r2SCAN+rVV10 run on Cr adatom on free-standing O-doped 1H-WSe2 monolayer (one upper-face Se replaced by O), where it lands from below (remark: this method missed its lab check) finished: height above the sheet's mid-plane = -3.48 Å
rev-vdW-DF2//r2SCAN+rVV10 run on Nb(110) with 0.8 Cl/nm² on the terrace, etch step *NbO + *Cl → NbOCl(g) (the Nb is an adatom, and takes Cl from the terrace), 1.23 nm² cell (remark: not checked against measurements; its electronic state is in doubt; the saddle may be that of another motion) finished: activation barrier = 0.39 eV, reverse barrier (from an intermediate) = 0.27 eV
HSE06 ΔSCF on r2SCAN geometries run on InGaZnO4 in the amorphous state, O atom (neighbours Zn at 1.87 Å (which has 4 O), Ga at 1.89 Å (4 O), In at 2.21 Å (6 O); 2.16 Å from the defect) at an O vacancy holding two H (charge 0; as two H on metals; the missing O was bonded to 1 In and 2 Ga; nearest metals Ga at 2.0 Å, Ga at 2.0 Å, In at 2.4 Å, Zn at 2.9 Å and Zn at 3.0 Å) (remark: not checked against measurements; a learned potential made the glass) finished: core-level O 1s binding-energy shift (relative to its element's mean in the defect-free film) = -0.23 eV
HSE06 ΔSCF on r2SCAN geometries run on amorphous In-Ga-Zn oxide (In:Ga:Zn = 5:1:6), In atom (neighbours O at 2.08, 2.12, 2.13, 2.15, 2.26 and 2.46 Å; nearest metal Zn at 3.02 Å), defect-free, quenched sample 4 (remark: not checked against measurements; a learned potential made the glass) finished: core-level In 3d binding-energy shift (relative to its element's mean in the defect-free film) = -0.26 eV
ωB97M-V//PBE0-D3(BJ) run on the gas-phase reaction Mn(MeCp)(CO)3 + NH3 → Mn(NH2)(CO)3 + MeCpH (remark: not checked against measurements) finished: reaction enthalpy at 298 K = 243.1 kJ/mol, Gibbs energy of reaction at 298 K and 1 bar = 227 kJ/mol, Gibbs energy of reaction at 500 K and 1 bar = 216 kJ/mol, Gibbs energy of reaction at 700 K and 1 bar = 203 kJ/mol
ωB97M-V on a saddle from the learned potential OrbMol-v2 run on the gas-phase ligand exchange In(CH3)3 + Zn(C2H5)2 → In(C2H5)(CH3)2 + Zn(C2H5)(CH3) (remark: not checked against measurements; DFT didn't confirm this saddle) finished: transition-state electronic energy relative to the separated reactants (singlet path) = -21.8 kJ/mol
HISS + one-dimensional multiphonon theory with HSE06 coupling run on beta-silicon nitride in P63/m, hexagonal, Sb on the N site (Sb_N), on the N site with 3 Si neighbours at a mean 1.74 Å, net spin 1 μB at charge +3 and 0 μB at charge +2, in a metastable form at charge +2 (remark: it has rearranged away from the named sites; the repulsion is overstated; such values missed their lab check badly, and real capture can be far faster) finished: direct multiphonon capture cross-section at 300 K (hole capture at charge +2) = 6.2e-22 cm²
r2SCAN-D4//ωB97X-D3(BJ) run on CF3CF2CHF⁺ + F + 2e⁻ channel in electron ionization of gaseous CF3CF2CHF2, parent molecule: 1,1,1,2,2,3,3-heptafluoropropane finished: thermochemical threshold energy at 0 K = 14.46 eV
transition-state theory on rev-vdW-DF2//r2SCAN+rVV10 (no better than guessing on published processes) run on bare Cu(111) versus amorphous SiO2 with 4.1 OH per nm², initial uptake of (cyclopentadienyl)tris(dimethylamido)hafnium after the inhibitor hexafluoroacetylacetone (enol) (100 Pa; a layer with a one-molecule gap in each cell wherever it stays), precursor at 10 Pa (remark: this method missed its lab check on sticking probabilities; first steps on ideal surfaces, not a film's selectivity; one patch of a glass that a learned potential made; the slab has a lower form; this approach missed its lab check on selectivity; uptake on Cu(111) may be too high) finished: log10 of the uptake rate on Cu(111) over that on SiO2 (150 °C) = -1.6, log10 of the uptake rate on Cu(111) over that on SiO2 (250 °C) = -2.5, log10 of the uptake rate on Cu(111) over that on SiO2 (350 °C) = -3.1
PBE0-D3(BJ)//ωB97X-D3(BJ) run on gas-phase dissociative electron attachment e⁻ + RuCp(SiH3)(CO) → RuCp(SiH3)⁻ + CO (remark: not checked against measurements; a ground state's spin is unsure) finished: thermochemical threshold energy at 0 K = 1.86 eV
r2SCAN on HSE06 geometries run on gallium nitride, Ga vacancy defect (Vac_Ga), charge -1, spin 1, about Cs symmetry, nucleus: Ga with 4 N at 1.86 to 1.99 Å, 3.32 Å from the atom with the most spin, mean of 2 alike finished: quadrupole coupling eQVzz/h of ⁶⁹Ga = -26.5 MHz, net spin on the atom (in its Voronoi cell) = -0.002 electrons
r2SCAN+rVV10 run on clean Si(001)-(2×1), reaction SiH3CH3(g) → SiH2CH3* + H* (dissociative adsorption; SiH2CH3 goes to the Ge atom and H to the Si atom) at the two atoms of one dimer (bare Si and bare Ge), 2.36 nm² cell finished: zero-point correction to the activation barrier (from the adsorbed state) = -0.02 eV, zero-point correction to the transition-state energy (relative to the separated reactants) = 0.01 eV, zero-point correction to the adsorption energy before reaction = 0.03 eV, zero-point correction to the reaction energy (from the separated reactants to the product) = 0.04 eV
r2SCAN meta-GGA run on wurtzite GaN doped with 8.33% In on the cation sites, (0001) film at +3% biaxial strain, one quasi-random Ga44In4N48 cell, single domain (remark: the same calculation in r2SCAN+rVV10 missed its lab check) finished: piezoelectric constant d33,f of a clamped film (along its normal) = 3.62 pm/V
r2SCAN meta-GGA run on silicon, Ni–B complex (Ni_i–B_Si), net spin 1 μB at charge 0 and 0 μB at charge -1 (remark: this method missed its lab check) finished: transition level above valence band (0/-1) = 0.18 eV, transition level below conduction band (0/-1) = 0.59 eV
rev-vdW-DF2//r2SCAN+rVV10 run on clean TiN(100), reaction SiH2I2 → SiH2I* + I* at a full inhibitor layer of aniline (bound by aniline → C6H6N* + ½ H2; 4.5 per nm²), less one molecule per cell,, 1.78 nm² cell (remark: not checked against measurements) finished: reaction energy (from the separated reactants to the adsorbed products) = -0.64 eV
DFT (PBEsol) run on gallium arsenide in F-43m, cubic, under a constant hydrostatic pressure of 8 GPa, in tension along [111], other stresses relaxed, stress and strain counted from the hydrostatic state finished: true tensile stress (at 1% tensile strain) = 1.52 GPa, true tensile stress (at 2.5% tensile strain) = 3.82 GPa, true tensile stress (at 5% tensile strain) = 7.57 GPa, true tensile stress (at 7.5% tensile strain) = 11.1 GPa, true tensile stress (at 10% tensile strain) = 14.3 GPa, true tensile stress (at 12.5% tensile strain) = 17.1 GPa